Computed values

Mo5RuAl2 (space group P-4m2), Cd substituting for Al, 1 in 8
functional: HSEsol
DOS near EF (about ±0.4 eV): 0.421 states/eV per atom

C5MoSi2Ta2 (space group No. 156), niobium dopant on a tantalum site (Nb_Ta) (site 1 of 2), 12.5% Nb
functional: LDA
DOS near EF (about ±0.4 eV): 0.435 states/eV per atom

Ti5NbC3N3 (space group P3m1), O substituting for N (site 3 of 3), 1 in 12
functional: PBEsol
substitutional energy: -1.81 eV

Sb2Se2Te (space group No. 160), germanium dopant on a selenium site (Ge_Se) (6-fold site), 1 in 14
functional: rMS-RPBEl
remark: doubtful: it includes the strain energy of another functional's geometry
substitutional energy: 1.64 eV